r²SCAN+rVV10 predicts that NH3 adsorbed on Ru(0001) (clean surface) (supercell area of 1.01 nm²) has an E$_{ads}$ of the molecule (negative = bound) of -1.30 eV.
r²SCAN+rVV10 gives a free-standing (112) slab of tetragonal (P42/nmc) HfO$_2$ with 8 cation layers (clean surfaces, biaxial strain ε = -1.5%, indices of the 3.6 × 3.6 × 5.2 Å bulk cell) (remark: not checked against measurements) a σ$_{xx}$ of the identically strained bulk (x ∥ 4.97 Å in-plane lattice vector, tensile > 0) of -8.02 GPa, an in-plane stress perpendicular to the 4.97 Å cell edge in the bulk crystal at the same strain (tensile positive) of -2.49 GPa and an abs(σ$_{xy}$) of the bulk at equal strain (x ∥ 4.97 Å cell edge, xy = film plane) of 0.04 GPa.
transition-state theory on RPBE//r²SCAN+rVV10 predicts that the etch step *MoO + *F → MoOF(g) (the Mo is an adatom, and takes F from the terrace) on Mo(110) with 3.6 F/nm² on the terrace (cell area 1.12 nm²) (remark: not checked against measurements; the products lie above the transition state) has a log10(k/s⁻¹) for barrier crossing at 25 °C of 9.3, a log10(k/s⁻¹) for barrier crossing at 250 °C of 10.9 and a log10(k/s⁻¹) for barrier crossing at 600 °C of 11.7.
LAK on r²SCAN geometries gives an O atom (bonded to 4 In; 2.49 Å from the defect) at interstitial H (charge -1; as H on metal; nearest metals In at 1.8 Å, In at 1.9 Å, Ga at 3.1 Å, In at 3.2 Å and In at 3.4 Å) in indium gallium oxide (amorphous, 3 In per 1 Ga) (remark: such values missed their lab check; a learned potential made the glass; usually not the lowest form at this charge; includes a lasting rearrangement of the glass) a ¹⁷O QCC (C_Q) of -2.90 MHz.
transition-state theory on r²SCAN+rVV10 predicts that bis(ethylcyclopentadienyl)ruthenium adsorbed on a full inhibitor layer of tris(dimethylamino)(methyl)silane (bound by SiMe(NMe2)3 + H* → SiC5H15N2* + C2H7N; 1.4 per nm²) on amorphous SiO2 with 4.1 OH per nm² (1.45 nm² cell, gas at 10 Pa) (remark: not checked against measurements; one patch of a glass that a learned potential made; the slab has a lower form; with estimated vibrations) has a log10(θ) at adsorption-desorption equilibrium for the intact molecule, 250 °C, reactions ignored of -6.5.
HSE06 gives In on the Li site ($\mathrm{In_{Li}}$) in ferroelectric LN an In–O nearest-neighbour bond length for charge +2 of 2.08 Å, an off-center displacement of In (charge state +2) of 0.07 Å, an In–O nearest-neighbour bond length for charge +1 of 2.09 Å and an off-center displacement of In (charge state +1) of 0.04 Å.
HSE06 on r²SCAN geometries gives an O atom (bonded to 1 In, 1 Ga and 1 Zn; 3.97 Å from the defect) at an O vacancy (charge 0; the missing O was bonded to 3 In and 1 Ga; nearest metals In at 2.2 Å, Ga at 2.2 Å, In at 2.4 Å, In at 2.8 Å and In at 3.0 Å) in reduced-density amorphous InGaZnO$_4$ (ρ = 5.53 g cm⁻³) (remark: such values missed their lab check; a learned potential made the glass) a ¹⁷O QCC (C_Q) of 4.69 MHz.
RPBE gives S on the Mo site ($\mathrm{S_{Mo}}$) in alpha-molybdenum disilicide (I4/mmm) (remark: not checked against measurements) a lowest eigenvalue of the elastic dipole tensor (positive for lattice expansion) of 7.8 eV, a middle principal value of the elastic dipole tensor P$_{ij}$ (positive = expands the crystal) of 7.8 eV and a largest principal value of the elastic dipole tensor (positive for lattice expansion) of 12.1 eV.